DFT results

aluminum nitride, -2.4% uniaxial strain along [11-20]
functional: r2SCAN+D3(BJ)
harmonic mean of the directional hole effective masses: 0.749 mₑ

Ba3ZrHf2O9 in P4/mmm, tetragonal, +0.5% biaxial strain in the (001) plane
functional: GGA-PBE
remark: doubtful
harmonic mean of the directional hole effective masses: 1.197 mₑ

In2Al3N5 in R3m, rhombohedral, -1% biaxial strain in the (0001) plane
functional: DFT-LDA
harmonic mean of the directional hole effective masses: 0.571 mₑ

AuSbSSe in R3m, rhombohedral, at 4 GPa
functional: GGA-PBEsol
remark: doubtful: the gap is so narrow that the bands may be inverted
harmonic mean of the directional hole effective masses: 0.521 mₑ

Mg2ZrO4 in Fd-3m
functional: GGA-PBE
harmonic mean of the directional hole effective masses: 1.785 mₑ
VRH shear modulus G: 62.28 GPa
E_Hill: 163.0 GPa
stiffness matrix element C11: 194.1 GPa
stiffness matrix element C12: 116.1 GPa

In2GaAl5N8 in P3m1, trigonal, +1.6% biaxial strain in the (0001) plane, other dimensions held
functional: GGA-PBE
harmonic mean of the directional hole effective masses: 0.784 mₑ
energy relative to the unstrained structure: 7.279 meV/atom
average in-plane stress (tensile positive): 6.007 GPa

InGaPAs in P-4m2, -0.75% biaxial strain in the (001) plane
functional: GGA-PBEsol
harmonic mean of the directional hole effective masses: 0.078 mₑ
energy relative to the unstrained structure: 0.895 meV/atom
average in-plane stress (tensile positive): -0.769 GPa

CdInGaSe4 in I-4, tetragonal
functional: GLLB-SC
harmonic mean of the directional hole effective masses: 0.354 mₑ

YScIn2N4 in Pmm2, orthorhombic, +1.6% uniaxial strain along [100]
functional: mBJ
remark: doubtful
harmonic mean of the directional hole effective masses: 0.796 mₑ

GeSiN2O in Cm, monoclinic
functional: GGA-PBE
remark: doubtful
harmonic mean of the directional hole effective masses: 2.748 mₑ

In3Ga2AlP6 in Cm, monoclinic, +2.25% biaxial strain in the (001) plane
functional: DFT-LDA
harmonic mean of the directional hole effective masses: 0.182 mₑ
energy relative to the unstrained structure: 8.088 meV/atom
average in-plane stress (tensile positive): 2.574 GPa

B3N2P in Imm2
functional: r²SCAN
remark: doubtful
harmonic mean of the directional hole effective masses: 0.352 mₑ